DFT results

Formula, Case, Theory, Remark, Adsorption energy (negative if bound) [eV]
"H₂S/α-quartz SiO₂(0001) (bare, Si–O–Si-terminated)", "molecular adsorbate, areal density 0.70 nm⁻²", CCSD(T)-corrected RPA+rSE//r²SCAN+rVV10, not checked against measurements, -0.17
"GaMe2(OiPr) adsorbed on hydroxylated α-Al2O3(0001), with 15.3 bridging OH per nm²", "coverage 0.73 per nm², intact", ωB97M-V//r²SCAN+rVV10, "not checked against measurements; counts from the monomer, though the vapour can be largely dimers", -1.80
"CH3F adsorbed on Si(111), with one H on each top Si atom", "coverage 0.87 per nm², intact", r²SCAN+rVV10, not checked against measurements, -0.15
SiH3(NMe2) adsorbed on bare monoclinic HfO2(-111), "molecular adsorbate, areal density 0.76 nm⁻²", RPBE-D3//r²SCAN+rVV10, not checked against measurements, -1.27